HfTe8Ti2Zr (C2/m); DFT-LDA (remark: doubtful); density of electronic states g(E) within roughly 0.4 eV on either side of the Fermi level 0.447 states/eV per atom
Cr3Nb2Si (P6_3/mmc), As_Si center, 1 in every 6 substituted; GGA-PBEsol; density of electronic states g(E) within roughly 0.4 eV on either side of the Fermi level 0.619 states/eV per atom
fcc Pd, As_Pd center, 1 in every 27 substituted; HSE; density of electronic states g(E) within roughly 0.4 eV on either side of the Fermi level 1.188 states/eV per atom
STe3W2 (Pm); DFT-LDA; density of electronic states g(E) within roughly 0.4 eV on either side of the Fermi level 0.275 states/eV per atom